When the α-In₂Se₃ monolayer (tetrahedral In down)/Ru (0001) interface is calculated with r2SCAN+rVV10 (remark: the sheet didn't stay whole), the rigid work of separation is 2.362 J/m2, the interface distance d is 2.237 angstrom, the contact work function is 5.170 eV and the vacuum level change (sheet-covered minus bare surface) is 0.136 eV.

We ran r2SCAN+rVV10 with HSE06 band edges on Nb(110) on ZrO2(110) (polar orthorhombic hafnia structure) and found that its electron Schottky barrier is 1.48 eV.

We ran r2SCAN+rVV10 on a Mo (110) coating on TiN (001) and found that its interface separation energy is 2.71 J/m2, its work of adhesion W_ad (at most 2γ_metal) is 2.71 J/m2, its wetting angle θ is 101 degrees and its interface spacing is 2.31 angstrom.

When the YIr/ZnO (0001) contact is calculated with r²SCAN, the interface energy per unit area is -2.07 J/m2.